LaFeRhSi2 (space group I-4m2) by r2SCAN -> La 5d partial density of states at the Fermi level per eV per La atom 0.60, La 4f partial density of states at the Fermi level per eV per La atom 0.071, Fe 3d partial density of states at the Fermi level per eV per Fe atom 1.25, Rh 4d partial density of states at the Fermi level per eV per Rh atom 0.32, Si 3p partial density of states at the Fermi level per eV per Si atom 0.20
Ca3Pd5Ga6 (space group Pmmn) by r2SCAN -> Ca 3d partial density of states at the Fermi level per eV per Ca atom 0.37, Pd 4d partial density of states at the Fermi level per eV per Pd atom 0.24, Ga 4s partial density of states at the Fermi level per eV per Ga atom 0.065, Ga 4p partial density of states at the Fermi level per eV per Ga atom 0.55
TiMnFe (space group Imma) by r2SCAN -> Ti 3d partial density of states at the Fermi level per eV per Ti atom 0.38, Mn 3d partial density of states at the Fermi level per eV per Mn atom 0.65, Fe 3d partial density of states at the Fermi level per eV per Fe atom 0.51
Sc3Co3Zn8 (space group Immm) by r2SCAN -> Sc 3d partial density of states at the Fermi level per eV per Sc atom 0.94, Co 3d partial density of states at the Fermi level per eV per Co atom 0.60, Zn 3d partial density of states at the Fermi level per eV per Zn atom 0.011
K3CeCu2Cl9 (space group C2/m) by r²SCAN+rVV10 -> Ce 5d partial density of states at the Fermi level per eV per Ce atom 0.016, Ce 4f partial density of states at the Fermi level per eV per Ce atom 4.92, Cu 3d partial density of states at the Fermi level per eV per Cu atom 0.62, Cl 3p partial density of states at the Fermi level per eV per Cl atom 0.057
Ta4Nb4Au (space group I4/mmm) by r2SCAN -> Ta 5d partial density of states at the Fermi level per eV per Ta atom 0.74, Nb 4d partial density of states at the Fermi level per eV per Nb atom 0.67, Au 5d partial density of states at the Fermi level per eV per Au atom 0.13
Ga2Sn (space group P63/mmc) by r2SCAN -> Ga 4s partial density of states at the Fermi level per eV per Ga atom 0.11, Ga 4p partial density of states at the Fermi level per eV per Ga atom 0.24, Sn 5s partial density of states at the Fermi level per eV per Sn atom 0.070, Sn 5p partial density of states at the Fermi level per eV per Sn atom 0.40
V2WRh9 (space group P4/mmm) by r2SCAN -> V 3d partial density of states at the Fermi level per eV per V atom 0.66, W 5d partial density of states at the Fermi level per eV per W atom 0.37, Rh 4d partial density of states at the Fermi level per eV per Rh atom 0.47
Hf3CoN (space group Cmcm) by r2SCAN -> Hf 5d partial density of states at the Fermi level per eV per Hf atom 0.38, Co 3d partial density of states at the Fermi level per eV per Co atom 0.38, N 2p partial density of states at the Fermi level per eV per N atom 0.034
Gd2ReB6 (space group Pbam) by r2SCAN -> Gd 5d partial density of states at the Fermi level per eV per Gd atom 0.17, Gd 4f partial density of states at the Fermi level per eV per Gd atom 0.036, Re 5d partial density of states at the Fermi level per eV per Re atom 0.86, B 2p partial density of states at the Fermi level per eV per B atom 0.12
Mg6Pt2Ag (space group P-3m1) by r2SCAN -> Pt 5d partial density of states at the Fermi level per eV per Pt atom 0.18, Ag 4d partial density of states at the Fermi level per eV per Ag atom 0.037
GdNi5 (space group P6/mmm) by r2SCAN -> Gd 5d partial density of states at the Fermi level per eV per Gd atom 0.23, Gd 4f partial density of states at the Fermi level per eV per Gd atom 0.015, Ni 3d partial density of states at the Fermi level per eV per Ni atom 0.68